Calculated properties

trigonal Te
functional: PET-OMat-S (machine-learned potential)
lowest optical phonon frequency at Γ (imaginary shown as negative): 78.51 cm^-1

Tl3ClBr2 in P-6m2
functional: GGA-PBEsol
lowest optical phonon frequency at Γ (imaginary shown as negative): 25.10 cm^-1

Ru4PbSi3 in #146
functional: GGA-PBEsol
lowest optical phonon frequency at Γ (imaginary shown as negative): 109.7 cm^-1

MgCdCu2O4 in #6
functional: MACE-MPA-0 (machine-learned potential)
lowest optical phonon frequency at Γ (imaginary shown as negative): 65.71 cm^-1

TaSi5C6 in #156
functional: PET-OMat-S (machine-learned potential)
lowest optical phonon frequency at Γ (imaginary shown as negative): 73.29 cm^-1

SiGe in #1
functional: GGA-PBE
lowest optical phonon frequency at Γ (imaginary shown as negative): 84.63 cm^-1

SnSi5 in #12
functional: PET-OMat-S (machine-learned potential)
lowest optical phonon frequency at Γ (imaginary shown as negative): 47.59 cm^-1

PbSi5C6 in #156
functional: PET-OMat-S (machine-learned potential)
lowest optical phonon frequency at Γ (imaginary shown as negative): 67.91 cm^-1

CsYMg8 in #12
functional: PET-OMat-S (machine-learned potential)
lowest optical phonon frequency at Γ (imaginary shown as negative): 47.21 cm^-1

InBSb2 in #115
functional: PET-OMat-S (machine-learned potential)
lowest optical phonon frequency at Γ (imaginary shown as negative): 51.04 cm^-1

MgS in #156
functional: GGA-PBE
lowest optical phonon frequency at Γ (imaginary shown as negative): 35.59 cm^-1
ε_∞ (isotropic average): 4.039
orientationally averaged refractive index in the long-wavelength limit: 2.010
linear birefringence (e-ray index minus o-ray index): 0.006
experiment: MgS (B1, Fm-3m): refractive index 2.271 (at 589 nm); MgS (rock-salt, Fm-3m): electronic permittivity 5.11

GaAlN2 in #156
functional: GGA-PBEsol
lowest optical phonon frequency at Γ (imaginary shown as negative): 181.3 cm^-1

InGaNSb in #25
functional: PBE+D3(BJ)
lowest optical phonon frequency at Γ (imaginary shown as negative): 55.34 cm^-1

W2Mo2Ru3Rh in #6
functional: PET-OMat-S (machine-learned potential)
lowest optical phonon frequency at Γ (imaginary shown as negative): 78.25 cm^-1

Zr2HfO6 in P-3m1, at 10 GPa
functional: MACE-MPA-0 (machine-learned potential)
lowest optical phonon frequency at Γ (imaginary shown as negative): 96.16 cm^-1

anatase-type SnO2 in #141
functional: revPBE+D3(BJ)
lowest optical phonon frequency at Γ (imaginary shown as negative): 142.5 cm^-1
ε_∞ (isotropic average): 4.222
orientationally averaged refractive index in the long-wavelength limit: 2.055
experiment: SnO2 (rutile, P42/mnm): electronic permittivity 4, refractive index 2.006

Li2VNbO6 in #146
functional: PET-OMat-S (machine-learned potential)
lowest optical phonon frequency at Γ (imaginary shown as negative): 146.1 cm^-1

LiMgBi in #129
functional: PET-OMat-S (machine-learned potential)
lowest optical phonon frequency at Γ (imaginary shown as negative): 44.23 cm^-1

Al4B4N4As3P in #187, (0001) plane strained biaxially by +4.5%, remaining dimensions unchanged
functional: r2SCAN+D3(BJ)-ATM
lowest optical phonon frequency at Γ (imaginary shown as negative): -31.84 cm^-1

Zn2STe in #115
functional: PW91
lowest optical phonon frequency at Γ (imaginary shown as negative): 64.47 cm^-1

TiSiO4 in C2
functional: SevenNet-0 (machine-learned potential)
lowest optical phonon frequency at Γ (imaginary shown as negative): -29.89 cm^-1

Al5P3As2 in I-4m2
functional: r²SCAN
lowest optical phonon frequency at Γ (imaginary shown as negative): 88.80 cm^-1
orientationally averaged refractive index in the long-wavelength limit: 2.770

half-Heusler TiCoSb, uniaxial strain ∥ [110]: +2.4%
functional: r²SCAN
lowest optical phonon frequency at Γ (imaginary shown as negative): 226.2 cm^-1
ε_∞ (isotropic average): 18.62
orientationally averaged refractive index in the long-wavelength limit: 4.315

Li6SnWS8 in #111
functional: PET-MAD-S 1.6 (machine-learned potential)
lowest optical phonon frequency at Γ (imaginary shown as negative): 22.89 cm^-1

Pb3Ge2Te5 in #166
functional: PET-OMat-S (machine-learned potential)
lowest optical phonon frequency at Γ (imaginary shown as negative): -52.32 cm^-1

Hf2GeSiO8 in #5
functional: MACE-MPA-0 (machine-learned potential)
lowest optical phonon frequency at Γ (imaginary shown as negative): 43.91 cm^-1

antifluorite K2Se
functional: DFT-LDA
lowest optical phonon frequency at Γ (imaginary shown as negative): 127.5 cm^-1
ε_∞ (isotropic average): 3.432

Li6O2ClBr in P4/mmm, +2% biaxial strain in the (001) plane, other dimensions held
functional: r²SCAN
lowest optical phonon frequency at Γ (imaginary shown as negative): 103.4 cm^-1

GeBi2Te4 in I-4m2
functional: GGA-PBE
lowest optical phonon frequency at Γ (imaginary shown as negative): -99.70 cm^-1

omega-phase Ti, (11-20) plane strained biaxially by -1.6%
functional: EAM (force field)
lowest optical phonon frequency at Γ (imaginary shown as negative): -101.8 cm^-1

Cd3Hg3S4Se2 in P3m1
functional: PET-OMAD-S (machine-learned potential)
lowest optical phonon frequency at Γ (imaginary shown as negative): 16.24 cm^-1

Sc3BBi in #221
functional: PET-OMat-S (machine-learned potential)
lowest optical phonon frequency at Γ (imaginary shown as negative): 104.8 cm^-1